Crystal  Symmetry  Theory  Remark  Result  expt.
SbSe₂  C2/m  r²SCAN+rVV10  -  density ρ 5.64 g cm⁻³; energy above the convex hull of competing phases -2 meV atom⁻¹; cohesive energy (E_coh) 2.98 eV atom⁻¹  -
Zn₂SiTe₄  I4̄2m  AMSET (on r²SCAN's bands)  -  μ_e in the photovoltaic cell 67.2 cm² V⁻¹ s⁻¹; μ_h in the photovoltaic cell 52.4 cm² V⁻¹ s⁻¹  -
(3 1 1)-oriented murdochite-type Mg₆MnO₈ surface  -  r²SCAN  may be polar  surface energy per unit area 2.1 J m⁻²  -
monoclinic As2Se3  P21/c  diffusion Monte Carlo on cohesion (with LDA's fixed nodes)  -  cohesive energy E_coh from diffusion quantum Monte Carlo 2.81 eV atom⁻¹  As2Se3 (phase not stated): cohesive energy = 2.93 eV per atom (heats of formation)
(1 0 0)-oriented HfNb₆Mo₂ surface  C2/m  r²SCAN  -  surface energy per unit area 2.5 J m⁻²  -
CaHoV₂O₆  Pc  HSE  -  ΔH_f -3.1 eV atom⁻¹  -
Sr₄Pd₃P  Pmm2  r²SCAN  -  ΔH_f -0.8 eV atom⁻¹  -
Mn3Fe2Si3  P63/mcm  r²SCAN  -  atomic volume 12 Å3/atom  -
Cu2MnAl Heusler alloy  Fm-3m  r²SCAN  -  total magnetic moment per atom 0.9 μ_B/atom  saturation moment per atom = 1 μB (L2_1 (Heusler), approximate, per Mn atom, fully ordered, extrapolated to 0 K)
(1 0 0)-oriented MgZnS₂ surface  P4̄m2  r²SCAN+rVV10  -  surface energy per unit area 0.7 J m⁻²  -
Na₂CaI₄  Cmmm  r²SCAN+rVV10  -  ΔH_f -1.6 eV atom⁻¹  -
(2 2 1)-oriented Ti₆PtGa surface  Pm3̄  r²SCAN  -  surface energy per unit area 2.1 J m⁻²  -
(2 1 1)-oriented Y₁₂Co₆Te surface  Im3̄  r²SCAN  -  work function φ 3.0 eV  -
SnMo6Se8  R-3  GGA-PBEsol  -  density ρ 7.23 g cm⁻³; energy above the convex hull of competing phases 56 meV atom⁻¹; total DOS at the Fermi energy 0.50 per eV per atom  -
TiCu4Al  P3m1  r²SCAN  -  modulus of rigidity 51 GPa; Young's modulus E 138 GPa  -
Mg2Al2S5  P-3m1  HSE  -  calculated direct band gap 3.19 eV  -